Simulation summary

Compound & Symmetry & Functional & Result \\
\hline
BrI$_7$Mn$_3$ & P3m1 & HSE & largest magnitude of the magnetisation integrated over one Mn-centred atomic sphere 4.43 Bohr magnetons; largest magnitude of the magnetisation integrated over one I-centred atomic sphere 0.14 Bohr magnetons \\
BaF$_6$Mn & R$\bar{3}$ & HSE & largest magnitude of the magnetisation integrated over one Mn-centred atomic sphere 2.53 Bohr magnetons \\
BaFeKNa$_2$O$_{18}$Si$_4$Ti$_3$ & P1 & HSE & largest magnitude of the magnetisation integrated over one Fe-centred atomic sphere 3.94 Bohr magnetons; largest magnitude of the magnetisation integrated over one O-centred atomic sphere 0.17 Bohr magnetons \\
cobalt(IV) oxide & Pbcn & HSE & largest magnitude of the magnetisation integrated over one O-centred atomic sphere 0.40 Bohr magnetons; largest magnitude of the magnetisation integrated over one Co-centred atomic sphere 0.16 Bohr magnetons \\
BiCo$_2$F$_8$Na & Cmmm & HSE & largest magnitude of the magnetisation integrated over one Co-centred atomic sphere 2.65 Bohr magnetons \\
MgFeO3 & Pnma & HSE & largest magnitude of the magnetisation integrated over one Fe-centred atomic sphere 3.51 Bohr magnetons \\
O$_7$Rb$_3$U$_2$ & Cmcm & HSE & largest magnitude of the magnetisation integrated over one U-centred atomic sphere 0.82 Bohr magnetons \\
Cs$_4$Cu$_3$F$_{10}$ & C2 & HSE & largest magnitude of the magnetisation integrated over one Cu-centred atomic sphere 0.81 Bohr magnetons \\